Simulation summary

Calculations on a substitutional Au impurity at the N site in hafnium nitride (HfN) (Fm3̄m, cubic) (element-rich limits at μi = μi(pure element) or where a vacancy formation energy reaches zero, other compounds neglected) with r2SCAN meta-GGA (remark: not checked against measurements) yield a solution energy of Au under Hf-rich conditions, relative to bulk Au of 4.68 eV and a solution energy of Au under N-rich conditions, relative to bulk Au of 5.57 eV. Calculations on one H2O molecule in hydrogenated amorphous silicon carbonitride (a-SiCN:H, 39 at.% H, Si$_{36}$N$_{22}$C$_{28}$H$_{54}$ cell) (lowest-energy site in one cell, centered 2.17 Å from the nearest atom of the pristine glass, shortest contact H–N 1.88 Å) with PBE0-D3(BJ) on r2SCAN+rVV10 geometries (remark: not checked against measurements; the glass is a bond-switching model; for the intact gas, which may also react with the glass) yield a gas insertion energy E$_{ins}$ (w.r.t. the free gas, negative for binding) of -0.68 eV. Calculations on an extra Ti atom in amorphous Ta50C25N25 (relaxed from the largest voids, mean over sites) with PBEsol on r2SCAN geometries (remark: not checked against measurements; a learned potential made the glass; the glass settled further at some sites) yield an incorporation energy with respect to bulk Ti of -1.63 eV. Calculations on the Ge$_\text{Ta}$ defect in cubic TaC (Fm$\bar{3}$m, cubic) (Δμ$_{i}$ ≤ 0 and vacancy E$_{f}$ ≥ 0 as the only bounds on the rich limits, no limits from other compounds) with PBEsol on r2SCAN geometries (remark: not checked against measurements) yield a solution energy of Ge under Ta-rich conditions, relative to bulk Ge of 3.61 eV and a solution energy of Ge under C-rich conditions, relative to bulk Ge of 3.18 eV. Calculations on an extra Na atom in amorphous Ga2O3 (charge +1, Fermi level at mid-gap, mean over cells' lowest sites) with r2SCAN+rVV10 on r2SCAN geometries (remark: not checked against measurements; a learned potential made the glass) yield an incorporation energy with respect to bulk Na of -3.27 eV and an E$_{sol}$ (ref. free Na atom) of -4.40 eV. With r2SCAN+rVV10 on r2SCAN geometries, we obtain for an extra Sb atom in hydrogenated amorphous silicon carbonitride (SiCN:H) with 39% H (charge +2, Fermi level at mid-gap, mean over cells' lowest sites) (remark: not checked against measurements; the glass is a bond-switching model) an incorporation energy with respect to bulk Sb of 4.27 eV and an E$_{sol}$ (ref. free Sb atom) of 1.48 eV. Calculations on interstitial Cu in Ti2N (P42/mnm) with optB86b-vdW on r2SCAN geometries (remark: not checked against measurements) yield an E$_{sol}$(Cu) vs. bulk Cu of 3.15 eV. Calculations on the Na$_\text{Ta}$ defect in cubic Ta (Im$\bar{3}$m, cubic) with optB86b-vdW on r2SCAN geometries (remark: not checked against measurements) yield an E$_{sol}$(Na) vs. bulk Na of 3.40 eV.